Simulation summary

DFT (LDA) gives Hg3GeSe4 [C2] (remark: doubtful: it includes the strain energy of another functional's geometry) an energy of formation of -0.06 eV per atom.
DFT-r2SCAN predicts that orthorhombic ordered In0.2Ga0.8As [Imm2] has an energy of formation of -0.44 eV per atom.
PET-MAD-S 1.6 (machine-learned potential) gives orthorhombic Zn3Cu3Mg2 [Amm2] a bulk modulus of 88 GPa.
r²SCAN+D3(BJ) gives trigonal elemental selenium (remark: doubtful: it relaxed to a cell whose proportions differ from the given one's by over 8%) a lowest optical phonon at the zone centre (negative if imaginary) of 106.5 cm⁻¹.